| Formula | Space group | Method | Remark | Result |
|---|---|---|---|---|
| Ag2ZnF4 | Aem2, orthorhombic | PET-MAD-S 1.6 (machine-learned potential) | without LO-TO splitting | maximum zone-center phonon frequency (no LO-TO splitting) 522 cm^-1 |
| Fe3CoPtNi | P4mm, tetragonal | DFT (PBEsol) | - | ρ_calc 11.21 g/cc; nearest-neighbor distance averaged over all atoms 2.456 angstrom; a-axis length 2.969 angstrom; cell length c 8.065 angstrom; avg. NN distance at the Pt site (14 neighbors) 2.736 angstrom |
| KNbS3 | Amm2 | vdW-DF3-opt1 | - | shear modulus (VRH average) 19.61 GPa; Young's modulus (Voigt–Reuss–Hill average) 51.78 GPa; ν_VRH 0.320; vL (polycrystal) 4.755 km s⁻¹; transverse elastic wave velocity in the polycrystal 2.446 km s⁻¹; Debye temperature from elastic constants 286.3 K |
| HIrS2 | Pmn21, orthorhombic | r²SCAN+rVV10 | - | orientationally averaged effective hole mass (harmonic average) 0.305 m₀ |